ruthenium metal [P63/mmc, #194], cobalt as a solute on the (0001) face, A step (close-packed, square microfacet) of the unreconstructed stepped (01-19) surface, 10.5 Å mean terrace width, A/B steps alternating, 1 Co every 8.1 Å along the step by LDA on rescaled PBEsol geometries (remark: the same calculation in r2SCAN+rVV10 missed its lab check) -> step binding energy (most stable step site vs. most stable terrace site, positive if the step is favored) 0.26 eV, change in step formation energy per unit length when Co moves from a terrace site to a step site -33 meV/Å, log10 of the step-to-terrace site occupancy ratio (most stable site of each, dilute Boltzmann estimate at 25 °C) 4.5, log10 of the step-to-terrace site occupancy ratio (most stable site of each, dilute Boltzmann estimate at 200 °C) 2.8, log10 of the step-to-terrace site occupancy ratio (most stable site of each, dilute Boltzmann estimate at 400 °C) 2.0